Computed values

Calculations on a Ga atom (bonded to 4 O at 1.80 to 1.89 Å) in Ga2O3 in the amorphous phase (defect-free, quenched sample 4) with LAK on r2SCAN geometries (remark: such values missed their lab check; a learned potential made the glass) yield a quadrupole coupling C_Q of ⁷¹Ga of -11.2 MHz.
Calculations on the etch step (*Si)3SiH + HF(g) + H2O(g) → (*Si)3SiF + H2(g) + H2O(g) (HF replacing H, with H2O as the proton's relay) on Si(111) with one H on each top Si atom (1.15 nm² cell) with ωB97M-V//r2SCAN+rVV10 (remark: not checked against measurements) yield a co-adsorption energy of both molecules before reaction (negative if bound) of -0.63 eV, a reaction energy (from the separated reactants to the separated products) of -0.94 eV, a reaction energy (from the separated reactants to the adsorbed products, before desorption) of -1.20 eV and a desorption energy of both gaseous products of 0.27 eV.
Calculations on one Ar atom in amorphous SiO_x network with stoichiometry x = 1.75 (represented by Si40O70) (at one cell's bottleneck, in a ring of 7 Si and 7 O atoms, centred 1.96 Å from the nearest atom of the undisturbed glass, closest contact Ar to O 2.60 Å) with r2SCAN on r2SCAN+rVV10 geometries (remark: not checked against measurements; the glass is a bond-switching model) yield a barrier to permeation (highest point of the easiest path through the glass, relative to the free gas) of 1.39 eV and a barrier to diffusion (highest point of the easiest path through the glass, relative to the lowest site) of 1.48 eV.
With r2SCAN+rVV10 on rev-vdW-DF2 geometries, we obtain for an ordered monolayer of the carboxylic acid C5H10O2 (R-COOH → RCOO* + H*, R = butyl, H* on a surface anion) on bare anatase TiO2(101) (3.45 molecules per nm², 2 per cell) (remark: not checked against measurements) a reaction energy per molecule (from the uncoated surface and the gas, negative if favourable) of -1.72 eV.
With PBE0-D3(BJ)//ωB97X-D3(BJ), we obtain for the gas-phase dissociative ionization e⁻ + Ta(vinyl)Cl4 → TaCl4⁺ + C2H3 + 2 e⁻ (remark: not checked against measurements) a thermochemical threshold energy at 0 K of 9.82 eV.
Calculations on a Zn_Sb center in orthorhombic Sb2Se3 in Pnma, #62 (on the 4c site with 6 Se neighbours at a mean 2.95 Å) with DD-RSH-CAM (remark: this method missed its lab check) yield a highest stable charge of 1 e and a lowest stable charge of -1 e.
Calculations on the gas-phase reaction Rh(acac)3 → Rh(acac)2 + acac (acac: acetylacetonate) with r2SCAN+rVV10//PBE0-D3(BJ) (remark: not checked against measurements) yield a reaction enthalpy at 298 K of 311.7 kJ/mol.
With LAK with a full core hole on r2SCAN geometries, we obtain for an O atom (neighbours Ga at 1.84 Å (which has 4 O), Zn at 2.04 Å (5 O), In at 2.13 Å (6 O)) in InGaZnO4 in the amorphous phase (defect-free, quenched sample 8, 1 eV broadening, energy scale calibrated to ZnO's measured peak) (remark: such values missed their lab check; a learned potential made the glass) an onset of the O K-edge absorption (where the cross-section reaches 0.25 Mb) of 531.64 eV, a centroid of the O K-edge absorption (over 528 to 548 eV) of 538.68 eV, a peak energy of the O K-edge absorption (1st of 2 peaks) of 534.2 eV and a peak energy of the O K-edge absorption (2nd of 2 peaks) of 538.0 eV.
With RPBE//rev-vdW-DF2, we obtain for the (10-11) facet of TaSi2 in P6422, #181 (outer planes as cut: TaSi/Ta/TaSi/Si at depths of 0.0/0.6/1.2/1.7 Å) (remark: not checked against measurements) a surface energy (at mid-range chemical potentials) of 2.48 J/m².
With r²SCAN, we obtain for the Σ37 (750)[001] symmetric tilt grain boundary in bcc W a radius of the largest interstitial hole, to the nearest nucleus of 2.05 Å.
Calculations on the reaction SiPh(OMe)3 → SiPh(OMe)2* + OMe* (SiPh(OMe)3 = trimethoxy(phenyl)silane) on amorphous Al2O3 with 7.2 OH per nm² (2.22 nm² cell) with optB88-vdW//r2SCAN+rVV10 (remark: r2SCAN+rVV10 missed its lab check on barriers; one patch of a glass that a learned potential made; the slab has a lower form) yield an activation barrier (from the adsorbed state) of 1.19 eV and a transition-state energy (relative to the separated reactants) of -0.64 eV.
Calculations on Sb on Te's site in ZnTe in F-43m with DD-RSH-CAM (remark: not converged with the cell's size; a lower state may be missing; this method missed its lab check on levels) yield an emission width at 300 K (electron capture at charge 0) of 0.27 eV.
With optB88-vdW//rev-vdW-DF2, we obtain for SiF2I2(ads) → SiFI2(ads) + F(ads) on Si-terminated C54-phase TiSi2(111) (remark: not checked against measurements) a reaction energy (each species adsorbed separately) of -0.51 eV.
Calculations on the gas-phase dissociation AsH2(OiPr)⁻ → AsH2⁻ + OiPr with ωB97M-V//ωB97X-D3(BJ) (remark: not checked against measurements; the ion is at best metastable) yield a dissociation energy at 0 K of 1.31 eV.
With B2GP-PLYP-D3(BJ)//ωB97X-D3(BJ), we obtain for the gas-phase dissociative electron attachment e⁻ + MoO2EtCl → MoO2Cl + C2H5⁻ (remark: not checked against measurements) a thermochemical threshold energy at 0 K of 3.30 eV.
With HSE06, we obtain for the Zr_Al-H_i complex in 2H-AlN (in its lowest form at each charge) (remark: the pair may not be bound; not checked against measurements) a transition level above the valence band top at a hydrostatic volume change of -1.5% (+2/0) of 2.416 eV, a transition level above the valence band top at a hydrostatic volume change of +1.5% (+2/0) of 2.400 eV, a transition level above the valence band top at -2% biaxial strain in the (001) plane (+2/0) of 2.560 eV, a transition level above the valence band top at +2% biaxial strain in the (001) plane (+2/0) of 2.247 eV, a transition level above the valence band top at -1% strain under uniaxial stress along [100] in the most favourable orientation (+2/0) of 2.429 eV and a transition level above the valence band top at +1% strain under uniaxial stress along [100] in the most favourable orientation (+2/0) of 2.373 eV.